First-principles data

We ran DFT-r2SCAN on the Sc-Pt-In compound Sc5Pt2In4 (Pbam) and found that its mass density is 7.79 g cm⁻³, its energy above the convex hull of competing phases is -12 meV/atom, its energy of cohesion is 4.64 eV/atom and its total DOS at the Fermi energy is 0.47 per eV per atom.

When SrCu2CoOSe2 (C2) is calculated with DFT-r2SCAN, the mass density is 6.20 g cm⁻³, the energy above the convex hull of competing phases is 80 meV/atom and the energy of cohesion is 4.19 eV/atom.